{"compound": "SiClN(C(CH3)(NCH3))(CH3)* → Me-amd* + SiCl* on Si-terminated IrSi(011) (b < a < c)", "system": "Me-amd: N,N'-dimethylacetamidinate", "method": "optB88-vdW//rev-vdW-DF2", "remark": "the same calculation in rev-vdW-DF2 missed its lab check", "activation barrier from the adsorbed reactant [eV]": 0.98}
{"compound": "InGaZnO4 (amorphous, low density, 5.24 g/cm³)", "system": "Ga atom (bonded to 4 O; 3.78 Å from the defect) at an O vacancy holding one H (charge -1; as H on metal; the missing O was bonded to 2 Ga and 1 Zn; nearest metals Ga at 1.7 Å, Ga at 1.8 Å, Zn at 3.1 Å, Zn at 3.3 Å and In at 3.4 Å)", "method": "r²SCAN", "remark": "not checked against measurements; a learned potential made the glass; metals trap two of the electrons, and in HSE06 such forms are almost never as stable as charge +1; without the cell's charged background, about 0.2 eV higher per unit of positive charge; with the core hole its sign may differ", "initial-state Ga 1s binding-energy shift (relative to its element's mean in the defect-free film) [eV]": -0.03, "initial-state Ga 1s binding-energy shift (relative to the same atom without the defect) [eV]": -0.07}
{"compound": "AlN (wurtzite), Mg content 16.7% and Ta content 8.33% of cation sites", "system": "(0001) growth plane, +1% biaxial strain, disorder represented by a single quasi-random Al36Mg8Ta4N48 supercell", "method": "r2SCAN+rVV10", "remark": "not checked against measurements", "static permittivity perpendicular to c (at fixed strain)": 8.64, "static permittivity along c (at fixed strain)": 10.68}
{"compound": "α-cristobalite SiO2(101) surface with 4.9 single silanol groups per nm²", "system": "band of the symmetric C-H stretch of CH3 bonded to Si (2 modes per cell) at the reacting site after the step O-H* + SiMe2(NMe2)2 → O-SiMe2(NMe2)* + HNMe2, 1.6 nm² per periodic cell", "method": "PBEsol", "remark": "not checked against measurements; the product may have lower forms", "infrared intensity (per cell, field normal to the surface) [km/mol]": 3.2}
{"compound": "the reaction Co(CH2CHCH)(CO)3* → Co(CO)3* + CH2CHCH* on Al/Co-terminated CoAl(110)", "method": "r2SCAN+rVV10//rev-vdW-DF2", "remark": "this method puts whole depositions too far uphill; the energy of spin polarization is rev-vdW-DF2's; the program warned about an electronic state; the slab's lower magnetic state isn't used", "reaction energy (each species adsorbed separately) [eV]": -0.06}
{"compound": "diamond cubic Si", "space_group": "Fd-3m", "system": "Zn on Si's site next to interstitial F, charge +1, spin 1, about Cs symmetry, nucleus: Si with 4 Si at 2.36 to 2.37 Å, 3.69 Å from the atom with the most spin, mean of 6 alike", "method": "r2SCAN on HSE06 geometries", "remark": "the ground state is unsure; not fully relaxed; sensitive to the k-mesh", "net spin on the atom (in its Voronoi cell) [electrons]": 0.026}
{"compound": "bixbyite-type In2O3(111) with 3.4 HCl per nm² adsorbed on the clean surface", "system": "reaction HCl(g) → HCl(surface, split or whole), 1.78 nm² slab cell", "method": "RPBE//r2SCAN+rVV10", "remark": "not checked against measurements", "mean reaction energy (from zero up to this coverage) [eV]": -1.24, "mean reaction energy (from 1.7 per nm² up to this coverage) [eV]": -0.69}
{"compound": "reaction CHC* → CH* + C* on Si-terminated hexagonal MoSi2(10-11)", "method": "rev-vdW-DF2", "remark": "this method missed its lab check", "activation barrier from the adsorbed reactant [eV]": 1.97}